Calculated properties

formula  space group  system  method  electron affinity [eV]
NaNiF3  Pnma  (010) surface, ending in F over Ni, from the bulk band edges  r2SCAN+U  2.19
Zn2Sn2SbP3  C2, monoclinic  (001)-oriented surface, top layer half a layer of Sb, then Zn, from the bulk band edges  HSE  3.66